| Formula | Symmetry | System | Theory | Remark | Result |
|---|---|---|---|---|---|
| gaseous Rh(acac)(CO) | - | name: (acetylacetonato)(carbonyl)rhodium | ωB97M-V//ωB97X-D3(BJ) | - | Rh 4d AO contribution to the excess-electron MO (optimized anion) 63 %; Rh 5s AO contribution to the excess-electron MO (optimized anion) 16 %; O 2p AO contribution to the excess-electron MO (optimized anion) 9 %; C 2p AO contribution to the excess-electron MO (optimized anion) 4 %; r_rms of the extra electron's orbital in the relaxed anion 1.6 angstrom |
| clean (-111)-oriented monoclinic HfO2 surface | - | C atom (in CHO2; bonded to H and 2 O) of reacted HCOOH (split into CHO2 (on Hf) and H (on O)), coverage 0.76 per nm² | PBEsol ΔSCF on r²SCAN+rVV10 geometries | its lab check passed, but had no case like this; other products may be lower; less sure, as electrons probably drifted into a level that the hole pulls down | C 1s binding energy (referenced to the vacuum level of the adsorbate-free surface, calibrated to one measured line) 293.93 eV |
| NbSi2 (niobium disilicide) | P6222 | Si_Nb | PBEsol + dilute-defect thermodynamics | not checked against measurements | E_f^eff (300 °C, stoichiometric) 3.23 eV; effective formation energy at 300 °C with 0.2 at.% excess Nb 6.59 eV; effective formation energy at 300 °C with 0.2 at.% excess Si 0.00 eV |
| gas-phase reaction Si(OtBu)4 + H2O → Si(OH)(OtBu)3 + tBuOH | - | - | PBE0-D3(BJ) | - | imaginary frequency of the transition state (absolute value) 642 1/cm; O···H separation in the TS structure for the bond undergoing scission 1.313 angstrom; Si···O separation in the TS structure for the bond undergoing scission 1.829 angstrom; RTS(O-H) for bond formation 1.097 angstrom; RTS(Si-O) for bond formation 1.921 angstrom |